DFT results

r2SCAN+rVV10 predicts that the reaction AlMe2(OiPr) → AlMe(OiPr)* + Me* (AlMe2(OiPr) = isopropoxodimethylaluminium) at a full inhibitor layer of (dimethylamino)trimethylsilane (bound by SiMe3(NMe2) → SiC5H14N* + ½ H2; 1.9 per nm²), less one molecule per cell, on bare (0001) face of ruthenium (A = 1.57 nm² per cell) (remark: an unconfirmed saddle) has a reacting Al-C distance at the transition state of 3.58 Å, a reacting Al-Ru distance at the transition state of 2.90 Å and a reacting C-Ru distance at the transition state of 2.27 Å.